Computed values

- Al2GaB2Sb5 [R3m]: GGA-PBEsol elastic constant C44 31.57 GPa, Poisson's ratio (Hill average) 0.263, Vickers hardness (empirical estimate) 5.422 GPa, longitudinal speed of sound in a polycrystal 4.659 km/s, transverse speed of sound in a polycrystal 2.641 km/s, elastic Debye temperature 301.7 K